Q: What does PET-OMAD-S+D3(BJ) (machine-learned potential) give for Al3P2As (I-4m2) (+2% biaxial strain parallel to (001))?
A: The cell volume per atom is 21.0 Å³/atom.

Q: What does r2SCAN meta-GGA give for InFeB2O6 (R-3) (uniaxial [11-20] strain of +1%) (remark: not the ground state)?
A: The lowest zone-center optical phonon frequency (negative if imaginary) is 178.2 cm^-1.